1. tetragonal bismuth titanium niobate (Bi3TiNbO9) (No. 107): r2SCAN shifted to the HSE06 gap direct optical absorption onset E_onset at 1 μm⁻¹ 4.35 eV, calculated energy difference ΔE (absorption onset minus band gap) 1.36 eV, direct optical absorption onset E_onset at 10 μm⁻¹ 4.50 eV, direct contribution to the absorption coefficient at 589 nm 0.00 per μm, limiting efficiency of a 0.5-micrometre-thick solar cell based on the direct absorption spectrum 0.0 %
2. rhombohedral AgRb3S2 (No. 167): r2SCAN+rVV10 shifted to the HSE06 gap direct optical absorption onset E_onset at 1 μm⁻¹ 3.83 eV, calculated energy difference ΔE (absorption onset minus band gap) 0.64 eV, direct optical absorption onset E_onset at 10 μm⁻¹ 4.21 eV, direct contribution to the absorption coefficient at 589 nm 0.00 per μm, limiting efficiency of a 0.5-micrometre-thick solar cell based on the direct absorption spectrum 0.5 %
3. orthorhombic K2O2Sn (No. 19): r2SCAN shifted to the HSE06 gap direct optical absorption onset E_onset at 1 μm⁻¹ 3.17 eV, calculated energy difference ΔE (absorption onset minus band gap) 0.00 eV, direct optical absorption onset E_onset at 10 μm⁻¹ 3.44 eV, direct contribution to the absorption coefficient at 589 nm 0.00 per μm, limiting efficiency of a 0.5-micrometre-thick solar cell based on the direct absorption spectrum 2.9 %
4. monoclinic F7OV2 (No. 8): r2SCAN+U+rVV10 shifted to the HSE06 gap direct optical absorption onset E_onset at 1 μm⁻¹ 3.59 eV, calculated energy difference ΔE (absorption onset minus band gap) 0.11 eV, direct optical absorption onset E_onset at 10 μm⁻¹ 6.53 eV, direct contribution to the absorption coefficient at 589 nm 0.00 per μm, limiting efficiency of a 0.5-micrometre-thick solar cell based on the direct absorption spectrum 0.3 %
5. tetragonal AuCs2CuH6 (No. 139): r2SCAN shifted to the HSE06 gap direct optical absorption onset E_onset at 1 μm⁻¹ 3.19 eV, calculated energy difference ΔE (absorption onset minus band gap) 0.17 eV, direct optical absorption onset E_onset at 10 μm⁻¹ 3.21 eV, direct contribution to the absorption coefficient at 589 nm 0.00 per μm, limiting efficiency of a 0.5-micrometre-thick solar cell based on the direct absorption spectrum 2.7 %
6. rhombohedral MnO8Rb2Zr3 (No. 160): r2SCAN+U shifted to the HSE06 gap direct optical absorption onset E_onset at 1 μm⁻¹ 4.47 eV, calculated energy difference ΔE (absorption onset minus band gap) 0.33 eV, direct optical absorption onset E_onset at 10 μm⁻¹ 5.65 eV, direct contribution to the absorption coefficient at 589 nm 0.00 per μm, limiting efficiency of a 0.5-micrometre-thick solar cell based on the direct absorption spectrum 0.0 %
7. conichalcite (calcium copper arsenate hydroxide): r2SCAN shifted to the HSE06 gap direct optical absorption onset E_onset at 1 μm⁻¹ 4.10 eV, calculated energy difference ΔE (absorption onset minus band gap) 0.10 eV, direct optical absorption onset E_onset at 10 μm⁻¹ 4.28 eV, direct contribution to the absorption coefficient at 589 nm 0.00 per μm, limiting efficiency of a 0.5-micrometre-thick solar cell based on the direct absorption spectrum 0.0 %
8. monoclinic C3LiN3O3Sr (No. 15): r2SCAN shifted to the HSE06 gap direct optical absorption onset E_onset at 1 μm⁻¹ 5.87 eV, calculated energy difference ΔE (absorption onset minus band gap) 0.18 eV, direct optical absorption onset E_onset at 10 μm⁻¹ 6.09 eV, direct contribution to the absorption coefficient at 589 nm 0.00 per μm, limiting efficiency of a 0.5-micrometre-thick solar cell based on the direct absorption spectrum 0.0 %
9. monoclinic C16H10HgN4S4 (No. 5): r2SCAN+rVV10 shifted to the HSE06 gap direct optical absorption onset E_onset at 1 μm⁻¹ 3.83 eV, calculated energy difference ΔE (absorption onset minus band gap) 0.39 eV, direct optical absorption onset E_onset at 10 μm⁻¹ 3.96 eV, direct contribution to the absorption coefficient at 589 nm 0.00 per μm, limiting efficiency of a 0.5-micrometre-thick solar cell based on the direct absorption spectrum 0.6 %
10. C16H30Cl4N4O2U (P-1): r2SCAN+rVV10 shifted to the HSE06 gap direct optical absorption onset E_onset at 1 μm⁻¹ 4.16 eV, calculated energy difference ΔE (absorption onset minus band gap) 0.22 eV, direct optical absorption onset E_onset at 10 μm⁻¹ 4.57 eV, direct contribution to the absorption coefficient at 589 nm 0.00 per μm, limiting efficiency of a 0.5-micrometre-thick solar cell based on the direct absorption spectrum 0.0 %
11. BaGa2Br6 (R3): r2SCAN+rVV10 shifted to the HSE06 gap direct optical absorption onset E_onset at 1 μm⁻¹ 4.22 eV, calculated energy difference ΔE (absorption onset minus band gap) 0.01 eV, direct optical absorption onset E_onset at 10 μm⁻¹ 4.44 eV, direct contribution to the absorption coefficient at 589 nm 0.00 per μm, limiting efficiency of a 0.5-micrometre-thick solar cell based on the direct absorption spectrum 0.0 %
12. orthorhombic barium zinc oxysulfide (BaZnOS) (No. 29): r2SCAN shifted to the HSE06 gap direct optical absorption onset E_onset at 1 μm⁻¹ 3.10 eV, calculated energy difference ΔE (absorption onset minus band gap) 0.04 eV, direct optical absorption onset E_onset at 10 μm⁻¹ 4.05 eV, direct contribution to the absorption coefficient at 589 nm 0.00 per μm, limiting efficiency of a 0.5-micrometre-thick solar cell based on the direct absorption spectrum 3.4 %
13. monoclinic Cl4CsLiPb (No. 11): r2SCAN shifted to the HSE06 gap with spin–orbit coupling direct optical absorption onset E_onset at 1 μm⁻¹ 4.40 eV, calculated energy difference ΔE (absorption onset minus band gap) 0.09 eV, direct optical absorption onset E_onset at 10 μm⁻¹ 4.40 eV, direct contribution to the absorption coefficient at 589 nm 0.00 per μm, limiting efficiency of a 0.5-micrometre-thick solar cell based on the direct absorption spectrum 0.0 %
14. Ca2Al2O5 (Fmmm): r2SCAN shifted to the HSE06 gap direct optical absorption onset E_onset at 1 μm⁻¹ 5.92 eV, calculated energy difference ΔE (absorption onset minus band gap) 0.77 eV, direct optical absorption onset E_onset at 10 μm⁻¹ 6.99 eV, direct contribution to the absorption coefficient at 589 nm 0.00 per μm, limiting efficiency of a 0.5-micrometre-thick solar cell based on the direct absorption spectrum 0.0 %
15. monoclinic ordered Rb0.4K0.6Br (No. 12): r2SCAN+rVV10 shifted to the HSE06 gap direct optical absorption onset E_onset at 1 μm⁻¹ 5.34 eV, calculated energy difference ΔE (absorption onset minus band gap) 0.10 eV, direct optical absorption onset E_onset at 10 μm⁻¹ 6.12 eV, direct contribution to the absorption coefficient at 589 nm 0.00 per μm, limiting efficiency of a 0.5-micrometre-thick solar cell based on the direct absorption spectrum 0.0 %
16. monoclinic F8Mg3Na2 (No. 12): r2SCAN shifted to the HSE06 gap direct optical absorption onset E_onset at 1 μm⁻¹ 9.20 eV, calculated energy difference ΔE (absorption onset minus band gap) 0.19 eV, direct optical absorption onset E_onset at 10 μm⁻¹ 9.65 eV, direct contribution to the absorption coefficient at 589 nm 0.00 per μm, limiting efficiency of a 0.5-micrometre-thick solar cell based on the direct absorption spectrum 0.0 %
17. NaPbYBr6 (P-31c): r2SCAN shifted to the HSE06 gap with spin–orbit coupling direct optical absorption onset E_onset at 1 μm⁻¹ 3.60 eV, calculated energy difference ΔE (absorption onset minus band gap) 0.13 eV, direct optical absorption onset E_onset at 10 μm⁻¹ 3.83 eV, direct contribution to the absorption coefficient at 589 nm 0.00 per μm, limiting efficiency of a 0.5-micrometre-thick solar cell based on the direct absorption spectrum 0.8 %
18. orthorhombic AlBiO3 (No. 54): r2SCAN shifted to the HSE06 gap direct optical absorption onset E_onset at 1 μm⁻¹ 4.19 eV, calculated energy difference ΔE (absorption onset minus band gap) 0.69 eV, direct optical absorption onset E_onset at 10 μm⁻¹ 4.93 eV, direct contribution to the absorption coefficient at 589 nm 0.00 per μm, limiting efficiency of a 0.5-micrometre-thick solar cell based on the direct absorption spectrum 0.0 %
19. trigonal Cl9K3Mn2Sr (No. 164): r2SCAN+U+rVV10 shifted to the HSE06 gap direct optical absorption onset E_onset at 1 μm⁻¹ 5.56 eV, calculated energy difference ΔE (absorption onset minus band gap) 0.15 eV, direct optical absorption onset E_onset at 10 μm⁻¹ 6.13 eV, direct contribution to the absorption coefficient at 589 nm 0.00 per μm, limiting efficiency of a 0.5-micrometre-thick solar cell based on the direct absorption spectrum 0.0 %
20. monoclinic C2H3O7PU (No. 14): r2SCAN+rVV10 shifted to the HSE06 gap direct optical absorption onset E_onset at 1 μm⁻¹ 4.40 eV, calculated energy difference ΔE (absorption onset minus band gap) 0.13 eV, direct optical absorption onset E_onset at 10 μm⁻¹ 4.99 eV, direct contribution to the absorption coefficient at 589 nm 0.00 per μm, limiting efficiency of a 0.5-micrometre-thick solar cell based on the direct absorption spectrum 0.0 %
21. monoclinic strontium nickel tungstate (Sr2NiWO6) (No. 12): r2SCAN+U shifted to the HSE06 gap direct optical absorption onset E_onset at 1 μm⁻¹ 4.58 eV, calculated energy difference ΔE (absorption onset minus band gap) 0.16 eV, direct optical absorption onset E_onset at 10 μm⁻¹ 4.70 eV, direct contribution to the absorption coefficient at 589 nm 0.00 per μm, limiting efficiency of a 0.5-micrometre-thick solar cell based on the direct absorption spectrum 0.0 %
22. tetragonal HgLiO4V (No. 113): r2SCAN+rVV10 shifted to the HSE06 gap direct optical absorption onset E_onset at 1 μm⁻¹ 4.17 eV, calculated energy difference ΔE (absorption onset minus band gap) 0.27 eV, direct optical absorption onset E_onset at 10 μm⁻¹ 4.52 eV, direct contribution to the absorption coefficient at 589 nm 0.00 per μm, limiting efficiency of a 0.5-micrometre-thick solar cell based on the direct absorption spectrum 0.0 %
23. C6H5Ag2BrO5S (P21/c): r2SCAN+rVV10 shifted to the HSE06 gap direct optical absorption onset E_onset at 1 μm⁻¹ 3.66 eV, calculated energy difference ΔE (absorption onset minus band gap) 0.12 eV, direct optical absorption onset E_onset at 10 μm⁻¹ 3.94 eV, direct contribution to the absorption coefficient at 589 nm 0.00 per μm, limiting efficiency of a 0.5-micrometre-thick solar cell based on the direct absorption spectrum 0.7 %
24. Na5Tm4Si4O16F (I-4): r2SCAN shifted to the HSE06 gap (remark: 4f levels left out) direct optical absorption onset E_onset at 1 μm⁻¹ 7.10 eV, calculated energy difference ΔE (absorption onset minus band gap) 0.33 eV, direct optical absorption onset E_onset at 10 μm⁻¹ 7.93 eV, direct contribution to the absorption coefficient at 589 nm 0.00 per μm, limiting efficiency of a 0.5-micrometre-thick solar cell based on the direct absorption spectrum 0.0 %
25. orthorhombic potassium tetrafluoroferrate(III) (KFeF4) (No. 62): r2SCAN+U shifted to the HSE06 gap direct optical absorption onset E_onset at 1 μm⁻¹ 4.97 eV, calculated energy difference ΔE (absorption onset minus band gap) 0.03 eV, direct optical absorption onset E_onset at 10 μm⁻¹ 5.81 eV, direct contribution to the absorption coefficient at 589 nm 0.00 per μm, limiting efficiency of a 0.5-micrometre-thick solar cell based on the direct absorption spectrum 0.0 %
26. triclinic C26H24CdF2N8O10 (No. 2): r2SCAN+rVV10 shifted to the HSE06 gap direct optical absorption onset E_onset at 1 μm⁻¹ 4.19 eV, calculated energy difference ΔE (absorption onset minus band gap) 0.03 eV, direct optical absorption onset E_onset at 10 μm⁻¹ 4.24 eV, direct contribution to the absorption coefficient at 589 nm 0.00 per μm, limiting efficiency of a 0.5-micrometre-thick solar cell based on the direct absorption spectrum 0.0 %
27. Sr2CaSe3 (P-3m1): r2SCAN+rVV10 shifted to the HSE06 gap direct optical absorption onset E_onset at 1 μm⁻¹ 3.77 eV, calculated energy difference ΔE (absorption onset minus band gap) 0.77 eV, direct optical absorption onset E_onset at 10 μm⁻¹ 3.88 eV, direct contribution to the absorption coefficient at 589 nm 0.00 per μm, limiting efficiency of a 0.5-micrometre-thick solar cell based on the direct absorption spectrum 0.3 %
28. triclinic H7N2O12P3Zn4 (No. 2): r2SCAN shifted to the HSE06 gap direct optical absorption onset E_onset at 1 μm⁻¹ 6.61 eV, calculated energy difference ΔE (absorption onset minus band gap) 0.82 eV, direct optical absorption onset E_onset at 10 μm⁻¹ 7.36 eV, direct contribution to the absorption coefficient at 589 nm 0.00 per μm, limiting efficiency of a 0.5-micrometre-thick solar cell based on the direct absorption spectrum 0.0 %
29. monoclinic Ca5Mn4O9 (No. 8): r2SCAN+U shifted to the HSE06 gap direct optical absorption onset E_onset at 1 μm⁻¹ 4.48 eV, calculated energy difference ΔE (absorption onset minus band gap) 0.60 eV, direct optical absorption onset E_onset at 10 μm⁻¹ 5.47 eV, direct contribution to the absorption coefficient at 589 nm 0.00 per μm, limiting efficiency of a 0.5-micrometre-thick solar cell based on the direct absorption spectrum 0.0 %
30. monoclinic sodium aluminum molybdate (NaAlMo2O8) (No. 15): r2SCAN shifted to the HSE06 gap direct optical absorption onset E_onset at 1 μm⁻¹ 5.53 eV, calculated energy difference ΔE (absorption onset minus band gap) 0.21 eV, direct optical absorption onset E_onset at 10 μm⁻¹ 5.64 eV, direct contribution to the absorption coefficient at 589 nm 0.00 per μm, limiting efficiency of a 0.5-micrometre-thick solar cell based on the direct absorption spectrum 0.0 %
31. orthorhombic silver nitrate (AgNO3) (No. 61): r2SCAN shifted to the HSE06 gap direct optical absorption onset E_onset at 1 μm⁻¹ 4.15 eV, calculated energy difference ΔE (absorption onset minus band gap) 0.36 eV, direct optical absorption onset E_onset at 10 μm⁻¹ 4.63 eV, direct contribution to the absorption coefficient at 589 nm 0.00 per μm, limiting efficiency of a 0.5-micrometre-thick solar cell based on the direct absorption spectrum 0.0 %
32. Ba2PbB6O12 (R-3): r2SCAN shifted to the HSE06 gap direct optical absorption onset E_onset at 1 μm⁻¹ 5.55 eV, calculated energy difference ΔE (absorption onset minus band gap) 0.19 eV, direct optical absorption onset E_onset at 10 μm⁻¹ 5.59 eV, direct contribution to the absorption coefficient at 589 nm 0.00 per μm, limiting efficiency of a 0.5-micrometre-thick solar cell based on the direct absorption spectrum 0.0 %